Simulation summary

HSE06 run on TiMoSn (I4/mmm), neutral Mo-on-Ti antisite, 30-atom cell finished: electronic density of states near the Fermi level (within about 0.4 eV) = 0.568 states/eV per atom